Simulation summary

Compound, System, Method, Conduction-band effective mass [m0], measured
willemite-II Si₃N₄, "(111) plane strained biaxially by +1%, remaining dimensions unchanged", GFN1-xTB (tight binding), 0.70, "Si3N4 (amorphous): electron mass = 0.5 m_e (film, approximate value)"